Simulation summary

gaseous SeCl(OtBu), name: (tert-butoxo)chloroselenium by G0W0@ωB97X-D3(BJ)//ωB97X-D3(BJ) (remark: not checked against measurements) => vertical ionization energy from occupied level 14 (counted from the HOMO, degenerate levels as one) 21.4 eV, vertical ionization energy from occupied level 15 (counted from the HOMO, degenerate levels as one) 22.8 eV, vertical ionization energy from occupied level 16 (counted from the HOMO, degenerate levels as one) 25.3 eV, vertical ionization energy from occupied level 17 (counted from the HOMO, degenerate levels as one) 25.8 eV, vertical ionization energy from occupied level 18 (counted from the HOMO, degenerate levels as one) 31.5 eV
gaseous PMe2(tBu), name: (tert-butyl)dimethylphosphine by G0W0@ωB97X-D3(BJ)//ωB97X-D3(BJ) (remark: not checked against measurements) => vertical ionization energy from occupied level 14 (counted from the HOMO, degenerate levels as one) 22.3 eV, vertical ionization energy from occupied level 15 (counted from the HOMO, degenerate levels as one) 23.4 eV, vertical ionization energy from occupied level 16 (counted from the HOMO, degenerate levels as one) 25.5 eV